Calculated properties

RPBE on r²SCAN geometries predicts that Sc replacing Ti at a stacking fault with (001) fault plane in TiSi₂ [Fddd] (fault vector 1/4[110], cell axes ordered b < a < c) (remark: not checked against measurements) has a ΔE_seg (site adjacent to the fault plane, nearest position, negative = segregation favored) of -0.025 eV and a minimum segregation energy among sites near the fault, negative if attractive of -0.048 eV.
r²SCAN on HSE06 geometries predicts that the V_{Si}–Hᵢ center in zinc blende Si₀.₅Ge₀.₅ [F4̄3m] (an ordered alloy, charge -1, spin 1, about C3v symmetry, nucleus: Si with 4 Ge at 2.40 to 2.41 Å, 6.19 Å from the atom with the most spin, mean of 6 alike) (remark: the isotropic part lacks core polarization) has an isotropic HFCC of ²⁹Si of -6.27 MHz and a ²⁹Si anisotropic HFCC A_aniso (A∥ = A_iso + 2A_aniso) of -1.16 MHz.
harmonic transition-state theory on rev-vdW-DF2 predicts that the elementary step SiCl₂F* + * → SiCl₂* + F* on TaSi₂(101̄2) with Si termination (remark: this method missed its lab check on barriers; the saddle has no imaginary mode on a rigid slab) has a log10 k_fwd (s⁻¹) at 200 °C of 10.0, a log10 k_fwd (s⁻¹) at 300 °C of 10.4 and a log10 k_fwd (s⁻¹) at 400 °C of 10.7.
LAK with a full core hole on r²SCAN geometries predicts that an O atom (neighbours Ga at 1.80 Å (which has 4 O), Ga at 1.84 Å (4 O), Zn at 2.07 Å (4 O)) in a-In–Ga–Zn–O with cation ratio In:Ga:Zn = 1:1:2 (sample 2, generated by quenching, no defect introduced, smeared by 1 eV, energy axis anchored to the peak position measured for ZnO) (remark: such values missed their lab check; a learned potential made the glass) has a photon energy at which the O K-edge absorption cross section first reaches 0.25 Mb of 532.53 eV, an intensity-weighted mean energy of the O K-edge absorption (528–548 eV) of 538.54 eV, an energy position of peak 1 of 2 in the O K-edge X-ray absorption near-edge structure of 536.3 eV and an energy of the 2nd of 2 peaks in the O K-edge XANES of 539.5 eV.
transition-state theory on rev-vdW-DF2//r²SCAN+rVV10 predicts that the reaction HfCp(NMe2)3 → C11H22HfN3* + H* (by C-H scission; HfCp(NMe2)3 = (cyclopentadienyl)tris(dimethylamido)hafnium) at a full inhibitor layer of pyridine (bound by pyridine → pyridine*; 2.5 per nm²), less one molecule per cell, on clean Ru(0001) (supercell area 1.57 nm², p_gas = 10 Pa) (remark: not checked against measurements; with estimated vibrations) has an Arrhenius parameter Ea for the rate constant from the adsorbed state at 250 °C of 0.63 eV, a log10 of the forward rate constant from the adsorbed state (s⁻¹) at 250 °C of 7.1, a log10 of the reverse rate constant in s⁻¹ at 250 °C of 5.5 and a lg of the reactive collision probability at the surface at 250 °C of -0.2.
ωB97M-V/SMD//B3LYP-D4 gives the third intermediate in the aqueous cleavage of the Si-N bond of Si(NH2)3-NHBH2 (a cluster model of SiBN) by HF with H3O⁺ (3 further explicit waters, etchant at 1 mol/L, its parts already together, associative path; at this point: adduct) a Wiberg bond index of the Si–N bond to the leaving group of 0.75, an IAO charge on the central Si atom of 1.78 e, an IAO charge q(N) of the leaving atom of -0.95 e and a Wiberg index of the Si–O bond just formed of 0.78.
PBEsol predicts that the clean TiN(100) surface with an adsorbed In_5 cluster (not reacted with the substrate) (remark: the same calculation in r2SCAN+rVV10 missed its lab check; a larger cell may hold a lower, longer shape) has an energy of the heaped or upright form less the flat-lying form of 0.23 eV.
r²SCAN+rVV10 gives AuMe3(PMe3) adsorbed on hydroxylated α-Al2O3(0001), with 15.3 bridging OH per nm² (adsorbed as the whole molecule, 0.73 per square nanometre) a net QTAIM charge of the adsorbate of 0.02 e and an adsorption-induced vacuum level shift of -0.10 eV.